- orthorhombic Mn₅AgAs₂ (Amm2): r2SCAN+rVV10 E_form -0.20 eV atom⁻¹
- tetragonal Mn₄Fe₅ (I4/mmm): r2SCAN meta-GGA mass per unit volume 7.33 g/cm3, energy relative to competing phases 101 meV atom⁻¹, atomization energy per atom 3.93 eV atom⁻¹, electronic DOS g(EF) 0.87 per eV per atom